Simulation summary

## BaHfSb₂O₈ [No. 12]
DFT-PBEsol results
bulk modulus: 38 GPa

## CdAl4As4S [R3m]
DFT-PBEsol results
bulk modulus: 70 GPa

## Cu₂HgSiSTe₂Se [No. 8]
DFT-PBEsol results
bulk modulus: 61 GPa

## ordered CeCoSi₁.₅Ge₁.₅ [No. 5]
DFT-PBEsol results
bulk modulus: 124 GPa

## TiPdGeSi [No. 31]
PET-MAD-S 1.6 (machine-learned potential) results
bulk modulus: 119 GPa

## BaLiSn [P63/mmc]
DFT-PBEsol results
bulk modulus: 23 GPa

## CuHf₂Sb₃ [No. 115]
DFT-PBEsol results
bulk modulus: 107 GPa

## Sr₂SiO₄ [No. 11]
rigid-ion Morse (force field) results
bulk modulus: 49 GPa

## Ta₂GaC [No. 160]
MACE-MPA-0 (machine-learned potential) results
bulk modulus: 195 GPa

## TiCoAg [I4mm]
DFT-HSE06 results
bulk modulus: 146 GPa

## Cu2ZrBi2 [P-3m1]
HSE12 results
bulk modulus: 36 GPa

## ordered Cs₂AuSb₀.₅P₀.₅ [No. 38]
DFT-PBEsol results
bulk modulus: 17 GPa

## KMgZnBO₃Cl₂ [No. 146]
DFT-PBEsol results
bulk modulus: 31 GPa

## In₄Al₂AsPSb₄ [No. 5]
SevenNet-0+D3(BJ) (machine-learned potential) results
bulk modulus: 50 GPa

## KGeH₃ [No. 11]
DFT-PBEsol results
bulk modulus: 13 GPa

## ScTi₂InC [No. 123]
DFT-PBEsol results
bulk modulus: 138 GPa

## Ca₃AgGa₂ [No. 123]
DFT-PBEsol results
bulk modulus: 42 GPa

## Al₂NP [No. 160]
DFT (LDA) results
bulk modulus: 117 GPa

## C₃GeSi₆ [No. 160]
PET-OMat-S (machine-learned potential) results
bulk modulus: 119 GPa

## Al5Ge [Cmmm]
PET-MAD-S 1.6 (machine-learned potential) results
bulk modulus: 79 GPa

## LiZrRhPb [No. 216]
BEEF-vdW results
bulk modulus: 109 GPa

## LuH₂Br [No. 166]
HSE06+D3(BJ) results
bulk modulus: 47 GPa

## Na₃InI₂Cl₄ [No. 2]
DFT-PBEsol results
bulk modulus: 19 GPa

## FeBi₂ [No. 58]
MACE-MPA-0 (machine-learned potential) results
remark: doubtful: it relaxed to a cell whose proportions differ from the given one's by over 8%
bulk modulus: 53 GPa